DFT results

When the C(i)–P(Si) pair in 4H-SiC (4H polytype, charge +1, spin 1, on the hexagonal site of Si, about Cs symmetry, nucleus: C with 1 C at 1.36 Å and 2 Si at 1.79 Å, part of the defect and with the most spin) is calculated with HSE06, the principal ¹³C hyperfine value (smallest in size) is -0.15 MHz, the principal ¹³C hyperfine value (middle in size) is -15.1 MHz, the principal ¹³C hyperfine value (largest in size) is 75.3 MHz and the core-polarization part of the isotropic ¹³C hyperfine coupling is -40.3 MHz. When the H(i)–N(C) pair in cubic diamond (C) (charge +1, spin 1/2, about C3v symmetry, nucleus: C with 4 C at 1.51 to 1.55 Å, 4.3 Å from the atom with the most spin, mean of 3 alike) is calculated with HSE06, the principal ¹³C hyperfine value (smallest in size) is 4.39 MHz, the principal ¹³C hyperfine value (middle in size) is 4.51 MHz, the principal ¹³C hyperfine value (largest in size) is 6.97 MHz and the core-polarization part of the isotropic ¹³C hyperfine coupling is -0.32 MHz. When the Ge(Si)–C(Si) pair in low quartz (SiO2) (charge -1, spin 1/2, about C1 symmetry, nucleus: C with 4 O at 1.32 to 1.42 Å, part of the defect, 2.9 Å from the atom with the most spin) is calculated with HSE06 (remark: this charge is never the stable one), the principal ¹³C hyperfine value (smallest in size) is -4.73 MHz, the principal ¹³C hyperfine value (middle in size) is -8.01 MHz, the principal ¹³C hyperfine value (largest in size) is -10.1 MHz and the core-polarization part of the isotropic ¹³C hyperfine coupling is -0.30 MHz. When the H(i)–C(Si) pair in Si (charge 0, spin 1/2, about C3v symmetry, nucleus: C with 1 H at 1.12 Å and 3 Si at 1.97 Å, part of the defect, 3.26 Å from the atom with the most spin) is calculated with HSE06, the principal ¹³C hyperfine value (smallest in size) is 76.8 MHz, the principal ¹³C hyperfine value (middle in size) is 76.8 MHz, the principal ¹³C hyperfine value (largest in size) is 96.8 MHz and the core-polarization part of the isotropic ¹³C hyperfine coupling is -5.90 MHz.